First-principles data

Formula; Symmetry; Case; Functional; Remark; Result
Al(CH3)2F* on Al-terminated Al3Ta(110); -; -; detailed balance with unit sticking on r²SCAN+rVV10//rev-vdW-DF2; the same calculation in rev-vdW-DF2 missed its lab check on binding energies; "log10 of the rate constant for desorption in s⁻¹ at 200 °C -0.4; log10 of the rate constant for desorption in s⁻¹ at 300 °C 2.8; log10 of the rate constant for desorption in s⁻¹ at 400 °C 5.1"
CH2CHCC adsorbed on Si-terminated PtSi(011) (axes b < a < c); -; -; optB88-vdW//rev-vdW-DF2; "the same calculation in rev-vdW-DF2 missed its lab check; the surface itself rearranges"; formation energy ΔEf with respect to gaseous CH4 and H2 5.27 eV
GaAl7N8; Cm; Co on Al's site, an ordered alloy, on the 2a site with 4 N neighbours at a mean 1.90 Å; r²SCAN with HSE06 band edges; "such peaks were too low in GaN; this method missed its lab check on levels"; peak emission energy Eem for electron capture at charge 0 (if radiative) 2.27 eV
loss of one O atom from adsorbed MoO2Cl2 to the Mo(110) surface, leaving MoOCl2* and O*, at a hydrogen precoverage of 10.7 atoms per nm²; -; lateral cell area: 1.12 nm²; RPBE//rev-vdW-DF2; "the layer rearranges into a higher form than its reference, and a lower one may exist; it may split as it lands"; activation barrier relative to the adsorbed reactant 0.04 eV
unsupported 8-cation-layer Hf0.5Zr0.5O2 (112) slab cleaved from the tetragonal P42/nmc phase; -; hkl for a 3.6 × 3.6 × 5.2 Å cell, Hf/Zr planes alternating, 1 × (O → 2 F) per face per 37 Å²; r²SCAN on r²SCAN+rVV10 geometries; "not checked against measurements; the film left that phase as it relaxed, and what it became depends on the search"; "slab excess energy over the bulk crystal and isolated HF and H2O at 0 K, divided by the combined area of both faces 0.130 J/m2; total energy referenced to the monoclinic (P21/c) bulk crystal and isolated HF and H2O at T = 0 K 151.4 meV per cation; magnitude of the vacuum-level step across the film 0.00 eV"
interstitial O in amorphous In-Ga-Zn oxide (In:Ga:Zn = 5:1:3); -; at a site where it rests at charge 0 as a peroxide ion, with O bonded to Ga at 2.03 Å, Zn at 2.14 Å, In at 2.37 Å, and O bonded to Zn at 2.13 Å, Zn at 2.21 Å, In at 2.31 Å, Fermi level at the conduction band minimum, against ½O2; HSE06; "a learned potential made the glass; not checked against measurements, and a related check on crystals missed; one site in one model"; "E^f (q = 0) 0.65 eV; E^f (q = -2) -0.62 eV"
isolated C⁰–W⁰ atom pair; -; lowest electronic state found, classical scattering, repulsive part of the potential, vs. center-of-mass energy; scalar-relativistic LDA; not checked against measurements; "diffusion cross section at 100 eV 2.54 Å²; diffusion cross section at 300 eV 1.56 Å²; diffusion cross section at 1000 eV 0.784 Å²; diffusion cross section at 3000 eV 0.368 Å²"
the reaction AlH2Cl* → AlH2* + Cl* on W(110); -; -; r²SCAN+rVV10//rev-vdW-DF2; "the same calculation in rev-vdW-DF2 missed its lab check; the barrier may be far too high, as the path may not begin at the reactant's lowest pose"; "activation barrier relative to the adsorbed reactant 0.78 eV; transition-state energy relative to the gas-phase reactant -3.08 eV"